Calculated properties

W4SeTe7 (P3m1)
functional: rev-vdW-DF2
a-axis lattice constant: 3.506 Å
c-axis lattice parameter: 27.98 Å

MgZnSe2 (P3m1)
functional: GGA-PBE
a-axis lattice constant: 4.147 Å
c-axis lattice parameter: 6.787 Å
density: 4.069 g/cc
average nearest-neighbor distance ⟨d_NN⟩: 2.513 Å
mean Mg–neighbor distance (4 nearest neighbors): 2.569 Å

CoFe, thin (010)-oriented layer, thickness ≈ 12 Å, indexed as {110} in the underlying cubic cell
functional: GGA-PBE
DOS near E_F (about ±0.2 eV): 0.913 states/eV per atom
DOS spin polarization near E_F: -62.76 %
highest spin moment of any atom: 2.815 Bohr magnetons

W2S3Te (Pmn21), 2D form, number of layers: 1
functional: LDA
remark: doubtful
ionization potential: 5.01 eV